Simulation summary

bare α-Al2O3(0001), surface Al atom (bonded to 3 O, and to I of the adsorbate; 0.5 Å above the adsorbate-free surface's top heavy atom) beside reacted HfI4 (split into HfI3 (on Al and O) and I (on Al)), coverage 0.73 per nm² | HSE06 ΔSCF on r²SCAN+rVV10 geometries (remark: its lab check passed, but had no case like this; other products may be lower) | core-level Al 2p3/2 binding-energy shift (relative to the substrate's own line) -0.86 eV